Computed values

Calculations on the (10-12) surface of Zr5Sn4 (P63/mcm) with r2SCAN yield an electron work function of 3.8 eV. With r2SCAN, we obtain for Ga4SnO8 (C2/m) an ion-clamped dielectric constant (r²SCAN) of 3.64. Calculations on orthorhombic TiS₅ (Cmcm) with rev-vdW-DF2 yield a net spin moment of 0.0 μ_B/atom. With r2SCAN, we obtain for monoclinic Ti₂P₅O₁₆ (P2/c) a ΔH_f of -2.6 eV/atom. With r2SCAN, we obtain for the (001) surface of TaNb2Mo2 (I4/mmm) a r2SCAN E_ads(H₂O, molecular) of -0.73 eV. With RPBE, we obtain for a (001)-oriented orthorhombic Y₂NiGaGe₅ surface (Amm2) a non-dissociative N₂ adsorption energy with the RPBE functional of -0.44 eV. With PBEsol, we obtain for orthorhombic YMoC₂ (Pnma) a density ρ of 6.84 g/cm³, a decomposition energy ΔE_d (compound minus competing phases) of 37 meV atom⁻¹ and an electronic density of states at the Fermi level N(E_F) of 0.38 per eV per atom. With HSE06, we obtain for 2H-aluminum nitride a ΔH_f of -1.5 eV/atom. Experimentally, it has a formation enthalpy of -1.65 eV/atom (wurtzite, 300 K). With r2SCAN, we obtain for LiSc2O3 (Cmmm) a density ρ of 3.94 g/cm³, a decomposition energy ΔE_d (compound minus competing phases) of 26 meV atom⁻¹, an E_coh of 6.24 eV/atom and an electronic density of states at the Fermi level N(E_F) of 0.21 per eV per atom. With r²SCAN+rVV10, we obtain for monoclinic Cu₈Hg₄TcSi₃Te₈Se₈ (C2) a V/N of 25 A^3/atom. Calculations on monoclinic LiPdAu₂O₄ (C2/m) with r2SCAN yield a density ρ of 10.05 g/cm³, a decomposition energy ΔE_d (compound minus competing phases) of 25 meV atom⁻¹, an E_coh of 3.67 eV/atom and an electronic density of states at the Fermi level N(E_F) of 0.41 per eV per atom. With PBEsol, we obtain for Hf5Ge3 (P63/mcm) a bulk modulus B of 143 GPa.